{"formula": "L12 PtCu3", "case": "uniaxial [110] strain of +1%", "xc": "BLYP", "lowest optical phonon at the zone centre (negative if imaginary) [cm⁻¹]": 110.7}
{"formula": "2H-NbS2", "case": "under +4.5% shear between [1-100] and [0001]", "xc": "rVV10", "lowest optical phonon at the zone centre (negative if imaginary) [cm⁻¹]": 27.22}
{"formula": "MgHg2Zn3S6", "sg": "P3m1", "xc": "HSE06", "lowest optical phonon at the zone centre (negative if imaginary) [cm⁻¹]": 23.15}
{"formula": "As4Se3", "sg": "R-3m", "xc": "MACE-MPA-0+D3(BJ) (machine-learned potential)", "lowest optical phonon at the zone centre (negative if imaginary) [cm⁻¹]": 50.40}
{"formula": "Sr2TiGaN", "sg": "P4/mmm", "xc": "PBEsol", "lowest optical phonon at the zone centre (negative if imaginary) [cm⁻¹]": -62.44}
{"formula": "ZrVAl2", "sg": "I4/mmm", "xc": "HSE06", "lowest optical phonon at the zone centre (negative if imaginary) [cm⁻¹]": -44.16}
{"formula": "BaPdSiGe2", "sg": "I4mm", "case": "+1% (100) biaxial strain", "xc": "PBEsol", "lowest optical phonon at the zone centre (negative if imaginary) [cm⁻¹]": 107.6}
{"formula": "SbAl3P4", "sg": "P3m1", "xc": "GFN1-xTB (tight binding)", "lowest optical phonon at the zone centre (negative if imaginary) [cm⁻¹]": -53.19}
{"formula": "In2S3", "sg": "Imm2", "case": "under uniaxial strain of +2% in the [100] direction, other dimensions fixed", "xc": "PBEsol", "lowest optical phonon at the zone centre (negative if imaginary) [cm⁻¹]": 41.27}
{"formula": "BaAg2Si2", "sg": "I4/mmm", "case": "using the BaAg2Ge2 cell parameters", "xc": "HSE06", "lowest optical phonon at the zone centre (negative if imaginary) [cm⁻¹]": 62.92}
{"formula": "RuCuTi2", "sg": "Fm-3m", "xc": "PBEsol", "lowest optical phonon at the zone centre (negative if imaginary) [cm⁻¹]": 143.4}
{"formula": "Ga7NP6", "sg": "I-4m2", "xc": "PET-OMAD-S (machine-learned potential)", "lowest optical phonon at the zone centre (negative if imaginary) [cm⁻¹]": 58.35}
{"formula": "RbPtO6I", "sg": "P312", "case": "+0.8% (11-20) biaxial strain", "xc": "r2SCAN", "lowest optical phonon at the zone centre (negative if imaginary) [cm⁻¹]": 65.03, "mean electronic relative permittivity": 3.688, "long-wavelength refractive index (mean over directions)": 1.920}
{"formula": "L12 AuNi3", "xc": "r2SCAN", "lowest optical phonon at the zone centre (negative if imaginary) [cm⁻¹]": 123.6}
{"formula": "VP4", "sg": "C2/c", "xc": "PBEsol", "lowest optical phonon at the zone centre (negative if imaginary) [cm⁻¹]": 151.6}
{"formula": "ZrMo2N", "sg": "P4/nmm", "xc": "PBEsol", "lowest optical phonon at the zone centre (negative if imaginary) [cm⁻¹]": 95.23}